Mn(H2PO4)2·2H2O in P21/c was studied in r2SCAN+U+rVV10 shifted to the HSE06 gap, where its refractive index at 589 nm (perpendicular to the bc plane) equals 1.54, its refractive index at 589 nm (along b) equals 1.58 and its refractive index at 589 nm (along c) equals 1.59.
Na4BiIn3S8 in R-3m was studied in r2SCAN shifted to the HSE06 gap, where its refractive index at 589 nm (across c) equals 2.72 and its refractive index at 589 nm (along c) equals 2.52.